Compound & Symmetry & Method & Orbital magnetic moment of the most magnetic atom (r2SCAN) [Bohr magnetons] \\
\hline
tetragonal Fe$_8$Co & I4/mmm & r²SCAN with spin-orbit coupling in second variation & 0.039 \\
Ti2Mn4Al3 & I4/mmm & r²SCAN with spin-orbit coupling in second variation & 0.003 \\
rhombohedral ZnCoF$_6$ & R$\bar{3}$ & r²SCAN with spin-orbit coupling in second variation & 0.037 \\